First-principles data

HfMoS4 in Cm by PBE+D3(BJ) => E_form -1.14 eV per atom
Mg1 Ni1 O4 Pd2 in C2/m, No. 12 by r2SCAN meta-GGA (remark: doubtful: it includes the strain energy of another functional's geometry) => E_form -1.28 eV per atom
C1 Cr1 N1 Nb1 in P3m1, No. 156 by MACE-MPA-0 (machine-learned potential) => E_form -0.36 eV per atom
Bi1 Nb1 O6 Pb2 in P4/mmm, No. 123 by r2SCAN meta-GGA (remark: doubtful: it includes the strain energy of another functional's geometry) => E_form -1.57 eV per atom
Hf1 O4 W1 in Pc, No. 7 by r2SCAN meta-GGA (remark: doubtful: it includes the strain energy of another functional's geometry) => E_form -2.78 eV per atom
Lu1 O6 Pb2 Ta1 in R3, No. 146 by DFT (PBE) => E_form -2.30 eV per atom
ordered Ga2.5Al0.5N2As in P3m1, No. 156 by PET-MAD-S 1.6 (machine-learned potential) => E_form -0.34 eV per atom
Br3 Cs2 I3 Se1 in R3m, No. 160 by SevenNet-l3i5 (machine-learned potential) => E_form -0.94 eV per atom
Fe1 Ni1 in R-3m, No. 166 by r2SCAN meta-GGA (remark: doubtful: it includes the strain energy of another functional's geometry) => E_form 0.02 eV per atom
C1 Ge2 Si2 Zr1 in P3m1, No. 156 by DFT (PBE) => E_form 0.15 eV per atom
Zr2TiS6 in P-3m1 by DFT (PBEsol) (remark: doubtful: it includes the strain energy of another functional's geometry) => E_form -1.25 eV per atom
ordered Ni2Hf0.5Zr0.5Si2 in Cmmm, No. 65 by DFT (PBEsol) => E_form -0.87 eV per atom
TlGaPAs in P3m1 by PET-OMat-S (machine-learned potential) => E_form -0.03 eV per atom
Cr1 Mn2 in Fmmm, No. 69 by PET-OMat-S (machine-learned potential) => E_form 0.05 eV per atom
Ge2 In3 in R-3m, No. 166 by r2SCAN+rVV10 (remark: doubtful: it includes the strain energy of another functional's geometry) => E_form 0.28 eV per atom
MoRuSi in P-62m by r2SCAN+rVV10 (remark: doubtful: it includes the strain energy of another functional's geometry) => E_form -0.34 eV per atom
Ni3 Pd1 in P-6m2, No. 187 by revPBE (remark: doubtful: it includes the strain energy of another functional's geometry) => E_form 0.13 eV per atom
Al1 B1 P2 in C2/m, No. 12 by r2SCAN+rVV10 (remark: doubtful: it includes the strain energy of another functional's geometry) => E_form -0.06 eV per atom
B5 N4 P1 in R3m, No. 160 by PET-MAD-S 1.6 (machine-learned potential) => E_form -0.84 eV per atom
O6 Pb2 Sn1 Ti1 in Pmm2, No. 25 by r2SCAN meta-GGA (remark: doubtful: it includes the strain energy of another functional's geometry) => E_form -2.07 eV per atom
ZrTi3VN5 in I4mm by MACE-MPA-0 (machine-learned potential) => E_form -1.58 eV per atom
ordered GaAl0.5In0.5O3 in R3, No. 146 by DFT (PBE) => E_form -2.01 eV per atom
Hf2 N6 V1 Zr3 in C2, No. 5 by DFT (PBEsol) => E_form -1.75 eV per atom
As1 Cl1 Hg2 in R3m, No. 160 by PW91 (remark: doubtful: it includes the strain energy of another functional's geometry) => E_form -0.18 eV per atom
Co4 Ni1 O8 Pd1 Pt2 in C2/m, No. 12 by DFT (PBE) => E_form -0.86 eV per atom
ordered SnTe0.25S0.75Se in P3m1, No. 156 by DFT-LDA (remark: doubtful: it includes the strain energy of another functional's geometry) => E_form -0.38 eV per atom
ordered Hf0.25Zr0.75O2 in C2/m, No. 12 by DFT (PBEsol) => E_form -3.49 eV per atom
As1 Br1 W1 in P-6m2, No. 187 by rSCAN (remark: doubtful: it includes the strain energy of another functional's geometry) => E_form 0.22 eV per atom
ordered PbI0.25Br1.75 in Cm, No. 8 by DFT (PBEsol) => E_form -0.99 eV per atom
Ag1 Cr2 K3 O8 in P-3m1, No. 164 by DFT (PBEsol) => E_form -1.83 eV per atom
Ni10 Si3 Zn3 in Amm2, No. 38 by DFT (PBEsol) => E_form -0.43 eV per atom
Hf1 O8 Sn3 in P-4m2, No. 115 by DFT (PBEsol) => E_form -2.13 eV per atom